Simulation summary

Task: estimate the at 0 K, r²SCAN result for monoclinic In2Te3Se2 in Cc.
Answer: largest clamped electro-optic coefficient 12.39 pm/V, largest product of refractive index cubed and clamped Pockels coefficient 331.9 pm/V and largest clamped electro-optic figure of merit n³r/ε with ε along the field 18.94 pm/V

Task: estimate the r²SCAN result for the (110) surface of Sb12SiO20 in I23.
Answer: surface energy per unit area 0.5 J/m²

Task: estimate the vdW-DF3-opt2 result for Li4Bi3 in Pmmm.
Answer: density 6.93 g/cc, E_hull (compound itself excluded from the hull) 18 meV per atom and total density of states (TDOS) at EF 0.26 per eV per atom

Task: estimate the r²SCAN+rVV10 result for orthorhombic Sr4Sn2Se9 in Pbam.
Answer: heat of formation -1.5 eV/atom